DFT results

4H-SiC, Ca<sub>C</sub> defect, 4H stacking, hexagonal C position, Q = +2, Ca relaxed off-centre, free-carrier scattering not included, orientation-averaged | r²SCAN + T-matrix and Boltzmann transport (remark: this method missed its lab check on dopants that give free carriers; the defect's scattering is probably a little low; may not be converged in the phonon mesh; rough, as it's largely extrapolated to long waves; rough, as its electronic state depends on the k-points) | κ<sub>L</sub> at 300 K with 1 × 10²¹ defects/cm³ 54.1 W m-1 K-1
α-Al2O3 (R-3c), interstitial Co, charge +1, 2 unpaired electrons, no free-carrier scattering, 1e20 defects/cm³, averaged over directions | r²SCAN + T-matrix and Boltzmann transport (remark: this method missed its lab check on dopants that give free carriers; the defect's scattering is probably a little low; leaves out scattering by the defect's spin or reorientation) | lattice thermal conductivity κ<sub>L</sub> at 300 K with the defect modeled as a massless force-constant perturbation 32.6 W m-1 K-1
zinc-blende BP (No. 216), Y<sub>B</sub> defect, off-centre Y configuration, q = +2, n<sub>def</sub> = 1 × 10^20 cm^-3, phonon–electron scattering omitted | r²SCAN + T-matrix and Boltzmann transport (remark: this method missed its lab check on dopants that give free carriers; rough, as its electronic state depends on the k-points; rough, as an atom is too loosely held to be harmonic; sensitive to a small gap between the defect's levels; its structure depends on the supercell's size) | κ<sub>L</sub> (300 K, defect mass perturbation only) 154 W m-1 K-1 | κ<sub>lat</sub> at 300 K with the defect modeled as a pure force-constant perturbation 111 W m-1 K-1
ZnInGaO<sub>4</sub> (No. 160), W<sub>In</sub> defect, modeled as ordered, spin-1/2 defects of charge +2 at 1 × 10²⁶ m⁻³, scattering by free carriers omitted | PBEsol (partly with r²SCAN force constants) + T-matrix and Boltzmann transport (remark: the same calculation in r2SCAN missed its lab check on dopants that give free carriers; the defect's scattering is probably a little low; leaves out scattering by the defect's spin or reorientation; the change in the bonds probably reaches beyond the atoms calculated; the real, disordered material conducts heat much less well; sensitive to a small gap between the defect's levels) | lattice thermal conductivity perpendicular to the c axis at 300 K 18.4 W m-1 K-1 | c-axis lattice thermal conductivity κ<sub>L</sub> at 300 K 13.4 W m-1 K-1
cubic diamond (C), Mg<sub>i</sub> defect, q = -2, defect density 1×10²⁰ cm⁻³, without phonon-carrier scattering | HSE06 (partly with r²SCAN force constants) + T-matrix and Boltzmann transport (remark: the same calculation in r2SCAN missed its lab check on dopants that give free carriers; from a small supercell, whose images affect the defect strongly) | lattice thermal conductivity κ<sub>L</sub> at 300 K with the defect modeled as a massless force-constant perturbation 584 W m-1 K-1
bixbyite In<sub>2</sub>O<sub>3</sub>, P<sub>i</sub> defect, charge state +5, free-carrier scattering neglected | PBEsol (partly with r²SCAN force constants) + T-matrix and Boltzmann transport (remark: the same calculation in r2SCAN missed its lab check on dopants that give free carriers; the defect's scattering is probably a little low; rough, as an atom is too loosely held to be harmonic) | κ<sub>lat</sub>(300 K) at a defect concentration of 1×10¹⁷ cm⁻³ 12.7 W m-1 K-1 | 300 K lattice thermal conductivity at a defect density of 1E18 cm-3 12.2 W m-1 K-1 | κ<sub>L</sub> at 300 K with 1 × 10¹⁹ defects/cm³ 9.31 W m-1 K-1 | κ<sub>ph</sub> (T = 300 K, N<sub>def</sub> = 1 × 10²⁰ cm⁻³) 4.27 W m-1 K-1
α-Ga2O3 (R-3c), Mn on Ga's site, charge +1, 3 unpaired electrons, no free-carrier scattering, 1e20 defects/cm³, averaged over directions | PBEsol (partly with r²SCAN force constants) + T-matrix and Boltzmann transport (remark: the same calculation in r2SCAN missed its lab check on dopants that give free carriers; the defect's scattering is probably a little low; leaves out scattering by the defect's spin or reorientation) | κ<sub>lat</sub> at 300 K with the defect modeled as a pure force-constant perturbation 14.7 W m-1 K-1
wurtzite GaN (P63mc), Pd on Ga's site, neutral, 3 unpaired electrons, 1e20 defects/cm³, averaged over directions | r²SCAN + T-matrix and Boltzmann transport (remark: this method missed its lab check; leaves out scattering by the defect's spin or reorientation) | κ<sub>L</sub> (300 K, defect mass perturbation only) 184 W m-1 K-1 | κ<sub>lat</sub> at 300 K with the defect modeled as a pure force-constant perturbation 149 W m-1 K-1
zinc-blende InP (No. 216), Ni<sub>i</sub> defect, 1 × 10²⁰ cm⁻³ defects in the +1 charge state, 1 unpaired electron each, excluding scattering by free carriers | HSE06 (partly with r²SCAN force constants) + T-matrix and Boltzmann transport (remark: the same calculation in r2SCAN missed its lab check on dopants that give free carriers; the defect's scattering is probably a little low; leaves out scattering by the defect's spin or reorientation; from a small supercell, whose images affect the defect strongly) | lattice thermal conductivity at 300 K with a boundary scattering length of 20 nm 3.77 W m-1 K-1 | lattice thermal conductivity at 300 K with a boundary scattering length of 100 nm 7.99 W m-1 K-1 | lattice thermal conductivity at 300 K with a boundary scattering length of 1000 nm 15.2 W m-1 K-1
beta-Si3N4 (P63/m), Rh on Si's site, charge +1, no free-carrier scattering, 1e20 defects/cm³ | r²SCAN + T-matrix and Boltzmann transport (remark: this method missed its lab check on dopants that give free carriers; the defect's scattering is probably a little low; may not be converged in the phonon mesh; this method makes the pure crystal's conductivity far too high) | lattice thermal conductivity perpendicular to the c axis at 300 K 49.8 W m-1 K-1 | c-axis lattice thermal conductivity κ<sub>L</sub> at 300 K 88.9 W m-1 K-1
cubic BAs, Mo<sub>B</sub> defect, zero net charge, N↑ − N↓ = 1 | HSE06 (partly with r²SCAN force constants) + T-matrix and Boltzmann transport (remark: the same calculation in r2SCAN missed its lab check; leaves out scattering by the defect's spin or reorientation; rough, as its electronic state depends on the k-points) | κ<sub>lat</sub>(300 K) at a defect concentration of 1×10¹⁷ cm⁻³ 1580 W m-1 K-1 | 300 K lattice thermal conductivity at a defect density of 1E18 cm-3 1260 W m-1 K-1 | κ<sub>L</sub> at 300 K with 1 × 10¹⁹ defects/cm³ 506 W m-1 K-1 | κ<sub>ph</sub> (T = 300 K, N<sub>def</sub> = 1 × 10²⁰ cm⁻³) 127 W m-1 K-1 | κ<sub>L</sub> at 300 K with 1 × 10²¹ defects/cm³ 38.8 W m-1 K-1
zinc-blende ZnSe, H<sub>i</sub> defect, charge state +1, free-carrier scattering neglected | HSE06 (partly with r²SCAN force constants) + T-matrix and Boltzmann transport (remark: the same calculation in r2SCAN missed its lab check on dopants that give free carriers; the defect's scattering is probably a little low; rough, as an atom is too loosely held to be harmonic) | κ<sub>lat</sub>(300 K) at a defect concentration of 1×10¹⁷ cm⁻³ 17.5 W m-1 K-1 | 300 K lattice thermal conductivity at a defect density of 1E18 cm-3 17.3 W m-1 K-1 | κ<sub>L</sub> at 300 K with 1 × 10¹⁹ defects/cm³ 15.6 W m-1 K-1 | κ<sub>ph</sub> (T = 300 K, N<sub>def</sub> = 1 × 10²⁰ cm⁻³) 9.85 W m-1 K-1 | κ<sub>L</sub> at 300 K with 1 × 10²¹ defects/cm³ 3.73 W m-1 K-1
wurtzite ZnO (P63mc), Mn on Zn's site, charge +1, 4 unpaired electrons, no free-carrier scattering, 1e20 defects/cm³ | r²SCAN + T-matrix and Boltzmann transport (remark: this method missed its lab check on dopants that give free carriers; the defect's scattering is probably a little low; leaves out scattering by the defect's spin or reorientation) | lattice thermal conductivity perpendicular to the c axis at 300 K 35.7 W m-1 K-1 | c-axis lattice thermal conductivity κ<sub>L</sub> at 300 K 37.6 W m-1 K-1
BN (No. 216), Al<sub>i</sub> defect, charge state +1, free-carrier scattering neglected | PBEsol (partly with r²SCAN force constants) + T-matrix and Boltzmann transport (remark: the same calculation in r2SCAN missed its lab check on dopants that give free carriers; the defect's scattering is probably a little low; from a small supercell, whose images affect the defect strongly) | κ<sub>lat</sub>(300 K) at a defect concentration of 1×10¹⁷ cm⁻³ 861 W m-1 K-1 | 300 K lattice thermal conductivity at a defect density of 1E18 cm-3 805 W m-1 K-1 | κ<sub>L</sub> at 300 K with 1 × 10¹⁹ defects/cm³ 556 W m-1 K-1 | κ<sub>ph</sub> (T = 300 K, N<sub>def</sub> = 1 × 10²⁰ cm⁻³) 220 W m-1 K-1
monoclinic ZrO2 (P21/c), H on O's site, threefold O site, charge -1, no free-carrier scattering, 1e20 defects/cm³, averaged over directions | r²SCAN + T-matrix and Boltzmann transport (remark: this method missed its lab check on dopants that give free carriers; the defect's scattering is probably a little low; the change in the bonds probably reaches beyond the atoms calculated; the host's anharmonic force constants fit less well than usual; sensitive to a small gap between the defect's levels) | lattice thermal conductivity at 300 K with a boundary scattering length of 20 nm 4.61 W m-1 K-1 | lattice thermal conductivity at 300 K with a boundary scattering length of 100 nm 6.55 W m-1 K-1 | lattice thermal conductivity at 300 K with a boundary scattering length of 1000 nm 8.49 W m-1 K-1
m-HfO<sub>2</sub>, P<sub>O</sub> defect, threefold-coordinated O site, -1 charge state, off-center P, free-carrier scattering neglected, defect concentration 1×10²⁰ cm⁻³, directionally averaged | PBEsol (partly with r²SCAN force constants) + T-matrix and Boltzmann transport (remark: the same calculation in r2SCAN missed its lab check on dopants that give free carriers; the host's anharmonic force constants fit less well than usual) | κ<sub>L</sub> (300 K, defect mass perturbation only) 13.0 W m-1 K-1